a-Al2O3-coated a-InGaZn4O7, Al atom (bonded to 3 O at 1.72 to 1.82 Å and 1 N at 1.90 Å; bonded to the added N; 0.6 Å into the amorphous InGaZn4O7 from the interface) at an O vacancy with added N (charge -1; 0.9 Å into the amorphous InGaZn4O7 from the interface) in a stack / r²SCAN ΔSCF on HSE06 geometries (remark: atoms' shifts narrowly missed their lab check; one small model of the interface; the frozen core made Al's shifts 12% off in test molecules) / ΔE_B(Al 2p) relative to the same atom in the defect-free system -0.98 eV
wurtzite AlN, Al-site K, charge -2, atom: Al with 5 N at 1.92 to 2.19 Å, 4.6 Å from the defect / HSE06 ΔSCF on r²SCAN geometries (remark: such values missed their lab check, which had only other elements) / change in aluminum 2p binding energy from its perfect-crystal value -0.60 eV
m-ZrO2, Al-Al pair (Al_Zr–Al_Zr), charge 0, atom: Al with 6 O at 1.84 to 2.20 Å, part of the defect / PBEsol ΔSCF on r²SCAN geometries (remark: such values missed their lab check, which had only other elements) / Al 2p core-level shift with respect to Al_Zr in the -1 charge state -0.39 eV
zinc-blende AlAs (F-43m), Be on Al's site, charge -1, atom: Al with 4 As at 2.45 to 2.48 Å, 4.0 Å from the defect / HSE06 ΔSCF on r²SCAN geometries (remark: such values missed their lab check, which had only other elements; one k-point can split like atoms by about 0.3 eV) / change in aluminum 2p binding energy from its perfect-crystal value -0.35 eV